DFT results

HSE06 gives rhombohedral Ca2 I1 Sb1 (No. 166) an average electron effective mass of 0.39 mₑ. MS2 predicts that trigonal Al2 As2 In1 Sb1 (No. 156) has an average electron effective mass of 0.08 mₑ. PBEsol gives orthorhombic Ca1 Sr1 Te3 Zn1 (No. 63) an average electron effective mass of 0.35 mₑ. revTPSS predicts that tetragonal Ge1 Hf1 O4 (No. 119) has an average electron effective mass of 0.48 mₑ. WC gives Ca2In2I3Cl3 (Cm) an average electron effective mass of 1.94 mₑ. r2SCAN+D3(BJ)-ATM gives monoclinic Lu2 N2 O3 Sc2 (No. 8) an average electron effective mass of 1.01 mₑ. LDA gives orthorhombic Al2 Ca1 Se2 Te2 (No. 30) an average electron effective mass of 0.42 mₑ. r2SCAN predicts that monoclinic Ba1 Rb2 Te4 Th1 (No. 10) has an average electron effective mass of 0.72 mₑ. r2SCAN+D3(BJ) predicts that BaSr3Ca2O6 (C2/m) (remark: doubtful) has an average electron effective mass of 0.54 mₑ. AM05 gives tetragonal Ge1 Mg2 O4 (No. 121) an average electron effective mass of 0.38 mₑ. PBEsol gives cubic Ba1 O6 Pd1 Sr1 Zr1 (No. 216) (remark: doubtful) an average electron effective mass of 0.38 mₑ. PBEsol+D3(BJ) predicts that cubic ordered Na1.25Li0.75O (No. 215) has an average electron effective mass of 0.41 mₑ. rMS-RPBEl gives Ba2Sr2SSe3 (Pmmm) (remark: doubtful) an average electron effective mass of 0.43 mₑ. PBEsol gives PbZn3Se2Te2 (Pm) (remark: doubtful) an average electron effective mass of 0.17 mₑ. PBEsol gives cubic Cl6 Ir1 Na1 Rb2 (No. 225) an average electron effective mass of 0.62 mₑ. PBEsol gives Sr3STe2 (I4/mmm) an average electron effective mass of 0.34 mₑ. r2SCAN+D3(BJ)-ATM gives Cs2MgI2Br2 (I4/mmm) an average electron effective mass of 0.40 mₑ. LDA+U gives Pb3Zn2Se2Te3 (R3m) (remark: doubtful: the gap is so narrow that the bands may be inverted) an average electron effective mass of 0.43 mₑ. optB88-vdW gives InAsS3 (Cmc21) an average electron effective mass of 0.29 mₑ. rSCAN predicts that TiSn2S3Se3 (P3m1) has an average electron effective mass of 0.78 mₑ. r2SCAN gives tetragonal Cl1 Li1 O4 (No. 121) an average electron effective mass of 0.70 mₑ. r2SCAN gives BaSr3AsSbBr2 (Pm) (remark: doubtful) an average electron effective mass of 0.43 mₑ. r2SCAN gives tetragonal As2 Cd1 K2 Mg1 (No. 115) an average electron effective mass of 0.13 mₑ. mBJ gives tetragonal Ba1 K1 Sb1 (No. 129) (remark: doubtful) an average electron effective mass of 1.20 mₑ. r2SCAN predicts that tetragonal Ag1 Br1 Cs2 (No. 123) has an average electron effective mass of 0.36 mₑ. mBEEF predicts that orthorhombic ordered Ba0.75Ca0.25Te (No. 65) (remark: doubtful) has an average electron effective mass of 0.42 mₑ. AM05 predicts that triclinic B3 Rb1 S5 (No. 1) has an average electron effective mass of 1.15 mₑ. WC gives monoclinic Mg3 N4 Sn1 Sr1 (No. 8) an average electron effective mass of 0.17 mₑ. rVV10 gives Au4S4IBr3 (P1) (remark: doubtful: the gap is so narrow that the bands may be inverted) an average electron effective mass of 0.47 mₑ. optB88-vdW predicts that orthorhombic Ba1 O5 Si1 Sr2 (No. 69) (remark: doubtful) has an average electron effective mass of 0.43 mₑ. SCAN gives GaPbIO6 (P312) an average electron effective mass of 0.49 mₑ. r2SCAN predicts that tetragonal Cd3 Mg2 Se6 Zn1 (No. 115) has an average electron effective mass of 0.15 mₑ.